DFT results

1. IrSc6Se2 (space group No. 189): DFT (r2SCAN) formation energy -1.03 eV/atom
2. chromium orthoborate (space group No. 167): r²SCAN+U electron density of states mass 3.2 m_e, effective density of conduction states at 300 K 1.4e+20 per cm³, distance to the next conduction band of its spin 0.35 eV, distance to the conduction bottom of the other spin 0.66 eV, hole mass 2.4 m_e, hole density of states mass 4.9 m_e
3. AgInS2 (space group Pna21): DFT (r2SCAN) mean electron effective mass 0.15 m_e
4. C7H6ClN5 (space group No. 14): r²SCAN+rVV10 shifted to the HSE06 gap refractive index at long wavelengths 1.78, electronic permittivity 3.17, refractive index at 589 nm 1.82, birefringence at long wavelengths 0.269, birefringence at 589 nm 0.294, Abbe number 25
5. AlPtFeHf (space group No. 216): DFT (r2SCAN) absorption of a small sphere in water (400 to 700 nm) 12 μm²/μm³, absorption of a small sphere in water (700 to 1350 nm) 7.0 μm²/μm³
6. TaSr2N3 (space group No. 15): r²SCAN+SOC r2SCAN gap with the coupling 2.89 eV
7. Sc4SnC2S (space group P-6m2): DFT (r2SCAN) shear modulus 79.8 GPa, Young's modulus 194 GPa, Poisson ratio 0.21, density 4.37 g/cm³, hydrostatic bulk modulus 113 GPa, universal anisotropy index 0.05
8. TbTaO4 (space group C2/c): DFT (r2SCAN) mean electron effective mass 1.50 m_e
9. Na2B29 (space group No. 44): DFT (r2SCAN) unscreened plasma energy of free electrons 1.94 eV, least unscreened plasma energy over polarisations 1.50 eV, sunlight absorbed by an opaque piece 73 %, daylight through a 10 nm film 67 %, width of hyperbolic range 0.21 eV, mean interband ε2 from 800 to 2500 nm 3.9
10. K2Sn(NH2)6 (space group R-3): DFT (r2SCAN) gap slope with pressure 162 meV/GPa, computed gap slope with log volume -1.98 eV, computed least direct gap slope with log volume -1.98 eV, hydrostatic bulk modulus 12.2 GPa
11. BaLaAuTe2Se (space group Cmcm): hybrid DFT (HSE06) computed band gap 1.48 eV
12. CdSrTlBr5 (space group No. 15): r²SCAN+rVV10 mean Bader basin volume (Tl) 34.7 Å³, mean Bader basin volume (Sr) 19.6 Å³, mean Bader basin volume (Cd) 21.3 Å³, mean Bader basin volume (Br) 42.6 Å³